Computed values

Task: estimate the DFT (r2SCAN) result for orthorhombic Pd2 Si3 Y3 (space group Cmcm).
Answer: vib. free energy (50 K) 33 meV/atom, vib. free energy (100 K) 30 meV/atom, vib. free energy (200 K) 12 meV/atom, vib. free energy (298 K) -17 meV/atom, vib. free energy (600 K) -147 meV/atom and vib. free energy (1000 K) -379 meV/atom

Task: estimate the DFT (r2SCAN) result for orthorhombic N5 Si3 Y1 (space group P212121).
Answer: vib. free energy (50 K) 102 meV/atom, vib. free energy (100 K) 101 meV/atom, vib. free energy (200 K) 96 meV/atom, vib. free energy (298 K) 85 meV/atom, vib. free energy (600 K) 24 meV/atom and vib. free energy (1000 K) -107 meV/atom

Task: estimate the r2SCAN+rVV10 result for trigonal Ca1 Mn8 S16 (space group P-3m1).
Answer: vib. free energy (50 K) 42 meV/atom, vib. free energy (100 K) 40 meV/atom, vib. free energy (200 K) 27 meV/atom, vib. free energy (298 K) 5 meV/atom, vib. free energy (600 K) -105 meV/atom and vib. free energy (1000 K) -309 meV/atom

Task: estimate the r2SCAN+rVV10 result for monoclinic Se2 Te1 (space group C2).
Answer: vib. free energy (50 K) 20 meV/atom, vib. free energy (100 K) 12 meV/atom, vib. free energy (200 K) -16 meV/atom, vib. free energy (298 K) -56 meV/atom, vib. free energy (600 K) -224 meV/atom and vib. free energy (1000 K) -506 meV/atom

Q: What does DFT (r2SCAN) give for Heusler DyAg2In?
A: The vib. free energy (50 K) is 16 meV/atom, the vib. free energy (100 K) is 8 meV/atom, the vib. free energy (200 K) is -24 meV/atom, the vib. free energy (298 K) is -67 meV/atom, the vib. free energy (600 K) is -245 meV/atom and the vib. free energy (1000 K) is -540 meV/atom.

Q: What does r2SCAN+rVV10 give for rhombohedral ordered MgTe0.75Se0.25 (space group R3m)?
A: The vib. free energy (50 K) is 30 meV/atom, the vib. free energy (100 K) is 24 meV/atom, the vib. free energy (200 K) is 2 meV/atom, the vib. free energy (298 K) is -31 meV/atom, the vib. free energy (600 K) is -176 meV/atom and the vib. free energy (1000 K) is -426 meV/atom.

Task: estimate the r2SCAN+rVV10 result for orthorhombic Bi1 Cl1 Se1 (space group Pnma).
Answer: vib. free energy (50 K) 21 meV/atom, vib. free energy (100 K) 15 meV/atom, vib. free energy (200 K) -12 meV/atom, vib. free energy (298 K) -51 meV/atom, vib. free energy (600 K) -212 meV/atom and vib. free energy (1000 K) -487 meV/atom

Q: What does r2SCAN+rVV10 give for monoclinic Ag1 Cs1 S3 Te1 (space group P21/c)?
A: The vib. free energy (50 K) is 26 meV/atom, the vib. free energy (100 K) is 19 meV/atom, the vib. free energy (200 K) is -8 meV/atom, the vib. free energy (298 K) is -45 meV/atom, the vib. free energy (600 K) is -203 meV/atom and the vib. free energy (1000 K) is -472 meV/atom.

Q: What does DFT (r2SCAN) give for tetragonal Br2 Cu3 O4 Sr2 (space group I4/mmm)?
A: The vib. free energy (50 K) is 44 meV/atom, the vib. free energy (100 K) is 40 meV/atom, the vib. free energy (200 K) is 24 meV/atom, the vib. free energy (298 K) is -3 meV/atom, the vib. free energy (600 K) is -123 meV/atom and the vib. free energy (1000 K) is -340 meV/atom.

Task: estimate the r2SCAN+rVV10 result for hexagonal Mo1 Te2 (space group P-6m2).
Answer: vib. free energy (50 K) 29 meV/atom, vib. free energy (100 K) 25 meV/atom, vib. free energy (200 K) 4 meV/atom, vib. free energy (298 K) -27 meV/atom, vib. free energy (600 K) -167 meV/atom and vib. free energy (1000 K) -412 meV/atom

Q: What does DFT (r2SCAN) give for cubic N8 Si1 Ti7 (space group Fm-3m)?
A: The vib. free energy (50 K) is 74 meV/atom, the vib. free energy (100 K) is 74 meV/atom, the vib. free energy (200 K) is 68 meV/atom, the vib. free energy (298 K) is 56 meV/atom, the vib. free energy (600 K) is -16 meV/atom and the vib. free energy (1000 K) is -166 meV/atom.

Q: What does r2SCAN+U give for triclinic Ba1 Fe1 O8 Se2 (space group P-1)?
A: The vib. free energy (50 K) is 69 meV/atom, the vib. free energy (100 K) is 66 meV/atom, the vib. free energy (200 K) is 54 meV/atom, the vib. free energy (298 K) is 34 meV/atom, the vib. free energy (600 K) is -61 meV/atom and the vib. free energy (1000 K) is -242 meV/atom.